Calculated properties

Calculations on Bi<sub>3</sub>SnS<sub>6</sub> (space group P2<sub>1</sub>/m) with r2SCAN+rVV10 yield a monolayer work function of 4.68 eV, a layer thickness d (between outermost atomic centres) of 10.04 Å, a bulk interlayer spacing of 11.14 Å and a closest interlayer contact distance of 3.17 Å.
Calculations on InO (101) (space group I4/mmm) (top layer O, then In, from the bulk band edges) with HSE06 yield an E<sub>vac</sub> − E<sub>CBM</sub> of 3.9 eV.
Calculations on CuCd<sub>2</sub>(PO<sub>4</sub>)<sub>2</sub> (001) (space group P-1) (top layer O, then O and Cd, from the bulk band edges) with r2SCAN yield an E<sub>vac</sub> − E<sub>CBM</sub> of 4.7 eV.
Calculations on the (100) surface of Sr2P2O7 (space group Pnma) (ending in O (out of SrO) over P, 2 O, O, Sr (out of SrO), 2 O, Sr, PO, PO, Sr, 2 O and SrO) with r2SCAN yield a surface formation energy of 0.9 J m⁻².